DFT results

Mo4AlCP2 [P-3m1] / SevenNet-0 (machine-learned potential) / volume 14.3 Å³/atom
AuAgBr2 [R-3m] / PBEsol / volume 22.7 Å³/atom